Simulation summary

Compound, Symmetry, Method, Net magnetic moment [μB/atom]
HfPb2O6, Pnnm, hybrid DFT (HSE06), 0.00